DFT results

[r2SCANh] MgHg3Se4 (P-43m): magnetic moment per atom = 0.00 Bohr magnetons per atom